Calculated properties

AM05 predicts that Cd₃MgZn₂Se₅Te (Cm) (remark: doubtful: it includes the strain energy of another functional's geometry) has an energy of mixing from Cd3Zn3Se5Te and Cd3Mg3Se5Te in the Cm structure of -8.061 meV/atom.